Simulation summary

| Formula | Case | Functional | Remark | ⁶⁷Zn C_Q [MHz] |
|---|---|---|---|---|
| melt-quenched amorphous InGaZnO4 (quench rate 3 K/ps) | Zn atom (bonded to 4 O at 1.96 to 2.01 Å), defect-free, quenched sample 7 | LAK on r2SCAN geometries | such values missed their lab check; a learned potential made the glass | -17.5 |